Calculated properties

- NaO8Rb3W2 (P-3m1, no. 164): HSE computed direct band gap 6.43 eV, D_calc 4.80 g/cm3, energy relative to the most stable decomposition products 3 meV/atom
- Al4IrPrSi2 (P4/mmm, no. 123): GGA-PBE heat of formation -0.6 eV/atom
- CoF6Pb (C2/m, no. 12): r2SCAN+U D_calc 5.18 g/cm3
- As2BCs3 (C2/c, no. 15): r2SCAN+rVV10 D_calc 4.04 g/cm3, energy relative to the most stable decomposition products -54 meV/atom, cohesive energy (E_coh) 3.01 eV/atom [lab value: As2BCs3 (monoclinic): density = 3.929 g/cm³ (single crystal, X-ray density)]
- NaBr2 (C2/m): r²SCAN D_calc 3.33 g/cm3, energy relative to the most stable decomposition products 24 meV/atom, cohesive energy (E_coh) 2.43 eV/atom
- AgF3 (P6322): r²SCAN D_calc 5.06 g/cm3
- Cl7MoTa (P42/mmc, no. 131): r2SCAN+rVV10 heat of formation -1.4 eV/atom
- double perovskite Ba2O6TaTm: GGA-PBE (remark: 4f moments left out) net magnetic moment μ 0.0 μB/atom
- Ba3In2P4 (Pnnm, no. 58): r²SCAN D_calc 4.59 g/cm3, energy relative to the most stable decomposition products 9 meV/atom, cohesive energy (E_coh) 3.73 eV/atom
- Ta2V6Zr (P-3m1, no. 164): GGA-PBE heat of formation -0.1 eV/atom
- AuCoY2 (Fm-3m, no. 225): GGA-PBE D_calc 8.42 g/cm3, energy relative to the most stable decomposition products 107 meV/atom, cohesive energy (E_coh) 4.56 eV/atom, density of states at the Fermi level 0.71 per eV per atom
- Br7KPd3 (R3, no. 146): r2SCAN+rVV10 heat of formation -0.6 eV/atom
- C2Li2MgO6 (R-3, no. 148): HSE computed E_gap 6.7 eV
- NiO6Tl3 (Cmc21, no. 36): r2SCAN+U D_calc 9.50 g/cm3, energy relative to the most stable decomposition products 128 meV/atom, density of states at the Fermi level 0.02 per eV per atom
- GaNiTi (P63/mmc, no. 194): r²SCAN (remark: the magnetic order is undecided) net magnetic moment μ 0.2 μB/atom
- CaCl3Cs (Cmcm, no. 63): r2SCAN+rVV10 D_calc 3.06 g/cm3, energy relative to the most stable decomposition products 29 meV/atom, cohesive energy (E_coh) 4.05 eV/atom [lab value: CaCl3Cs (Pm-3m): density = 2.9 g/cm³]